crystal; space group; system; theory; remark; result
C2 V1 Zr3; P6_3/mmc; neutral missing carbon atom (Va_{C}), calculated in a cell of 36 atoms; HISS; "not the ground state; doubtful: the cells may differ in a second way, such as a distortion that only some of them made, so their differences needn't come from the stated change"; "density of states within about 0.4 eV of the Fermi level 0.378 states/eV per atom; spin polarisation near the Fermi level -22.52 %; net spin moment of the cell 11.8 μB; largest spin moment on one atom 2.309 μB"
ordered Ta0.5Nb1.5O5; P1; substitutional fluorine on the oxygen site (F_{O}) (site 2 of 10), 1 out of 20; HSE06; doubtful: it includes the strain energy of another functional's geometry; substitution energy -0.47 eV
As2 Mg1 O6; P-31m; neutral missing oxygen atom (V_{O}), pure-element reservoirs, 27-atom supercell; HSE06; doubtful: it includes the strain energy of another functional's geometry; formation energy 4.18 eV
Ti2GeO6; P42/mnm; (001) surface, 17.6 Å film; LDA; -; electron affinity 5.00 eV
Br4 Cl2 Hf1 In2; C2/m; (001) surface, 11.9 Å thick layer; HLE17; -; calculated band gap 2.99 eV
ordered Ag2Al0.5Ga0.5; Pmc2_1; -; PBEsol; -; density of states within about 0.4 eV of the Fermi level 0.249 states/eV per atom
ordered PtS0.2Se1.8; P3m1; neutral missing selenium atom (V_{Se}) (site 2 of 9), calculated in a cell of 60 atoms; HSE03; -; density of states within about 0.4 eV of the Fermi level 0.174 states/eV per atom
ZnAl5S8; F-43m; P substituting for S (next to 3 Al and 1 Zn), 1 in 32; PET-MAD-S 1.6 (machine-learned potential); -; substitution energy 0.39 eV
Cs1 S2 Se1 Ti1; P-1; -; HSEsol; -; calculated smallest direct gap 1.792 eV
KCO2H; Cmcm; (100) surface, 11.7 Å film; MACE-MPA-0+D3(BJ) (machine-learned potential); -; surface energy 0.38 J/m²
RuCoNi6Si8; Pm; Al substituting for Si (site 7 of 8), 1 in 16; r²SCAN; -; density of states within about 0.4 eV of the Fermi level 0.262 states/eV per atom
C1 Sn1 Ta1 Zr1; P-3m1; -; r²SCAN; -; density of states within about 0.4 eV of the Fermi level 0.374 states/eV per atom
Mn2TiS4; Cm; (010) surface, 6.4 Å film; PBEsol; -; "density of states within about 0.2 eV of the Fermi level 0.509 states/eV per atom; spin polarisation near the Fermi level -15.49 %; largest spin moment on one atom 3.177 μB"
Cu1 Mo2 O8 Zn1; P-1; -; HSE06; -; extinction coefficient at 589 nm 0.000
AuCuF6; C2; -; PBEsol; -; volume 12.4 Å³ per atom
perovskite potassium tantalate; -; substitutional germanium on the tantalum site (Ge_{Ta}), 1 out of 7; MS0; doubtful: it includes the strain energy of another functional's geometry; substitution energy 6.93 eV
Cd1 Pb1 S4 Sn2; Pm; isolated sheet, thickness of 2 layers; HISS; -; calculated band gap 0.18 eV
B2 Pt3; R-3c; substitutional gallium on the boron site (Ga_{B}), 1 out of 16; HSEsol; -; density of states within about 0.4 eV of the Fermi level 0.116 states/eV per atom
Ag1 Co1 Hf4; P4/mmm; substitutional copper on the silver site (Cu_{Ag}), 1 out of 4; optPBE-vdW; -; "density of states within about 0.4 eV of the Fermi level 0.713 states/eV per atom; spin polarisation near the Fermi level -6.27 %; net spin moment of the cell 2.018 μB; largest spin moment on one atom 0.639 μB"
TlCdSbCl6; P312; neutral H interstitial, 27-atom cell; DSH; -; "calculated gap between filled and empty levels 3.077 eV; net spin moment of the cell 1 μB; largest spin moment on one atom 0.627 μB"
O6 Ta2 V1; C2/m; (010) surface, 5.6 Å thick layer; r²SCAN+rVV10; -; surface energy 1.41 J/m²
B2 Rh5 Sc2 Ti1; P4/mbm; substitutional phosphorus on the boron site (P_{B}), 1 out of 8; r²SCAN+SOC; -; density of states within about 0.4 eV of the Fermi level 0.297 states/eV per atom
Se5 Sr1 Y4; C2/m; -; rVV10; -; density of states within about 0.2 eV of the Fermi level 0.426 states/eV per atom
At2 Cd1; R-3m; isolated sheet, thickness of 4 layers; HSE06+D3; -; electron affinity 4.01 eV
RbTiSe2; -; (001) film, about 8 Å thick (on the ordered crystal's own axes), with S for the outermost Se; SCAN+rVV10; -; calculated band gap 0.46 eV
FeCoNi3; P3m1; -; PBEsol; -; "density of states within about 0.4 eV of the Fermi level 1.216 states/eV per atom; spin polarisation near the Fermi level -50.28 %; largest spin moment on one atom 2.381 μB"
YHf5N6; C2/m; -; PET-OMat-S (machine-learned potential); -; lowest optical phonon at the zone centre (negative if imaginary) 101.8 cm⁻¹
YCu4Ga6; P-6m2; Si substituting for Ga (12-fold site), 16.7% Si; rMGGAC; doubtful: the run may have ended in a false, metastable or unconverged electronic or spin state; density of states within about 0.4 eV of the Fermi level 0.282 states/eV per atom
Al1 Cu3 Ti2; P6_3/mmc; substitutional gallium on the aluminum site (Ga_{Al}), 1 out of 6; PBEsol; -; "density of states within about 0.4 eV of the Fermi level 0.899 states/eV per atom; spin polarisation near the Fermi level 20.13 %; net spin moment of the cell 15.72 μB; largest spin moment on one atom 1.000 μB"
Hf1 Mn2 Nb1; Fm-3m; (110) surface, 6.5 Å thick layer; r²SCAN; doubtful; work function 4.38 eV
Mn1 Pt4 Zn3; Pmmm; -; HISS; -; magnetic moment 0.61 μB per atom
In2Ga2S3Te; Pm; neutral Te-on-In antisite (6-fold site), 32-atom cell; HSE06; -; "calculated widest gap near the Fermi level 0.674 eV; calculated gap between filled and empty levels 0.000 eV"